Formula  Method  Calculated band gap [eV]
wurtzite LaN  r2SCAN meta-GGA  1.45